1. Zr<sub>4</sub>Zn<sub>2</sub>O (1 0 0) (#12): r2SCAN work function Φ 3.86 eV
2. Ba3Ga2O6 (I4/mmm): r2SCAN cell volume per atom 15.4 Å³/atom
3. Ca<sub>2</sub>In<sub>2</sub>S<sub>5</sub> (#164): HSE06+D3 HSE06-BTE average κ<sub>lat</sub> at 300 K with no isotope scattering 8.19 W/(m·K)
4. CdAl<sub>4</sub>As<sub>4</sub>S (#160): r²SCAN, of the electrons alone, at long wavelengths optical refractive index 2.770, optical birefringence 0.015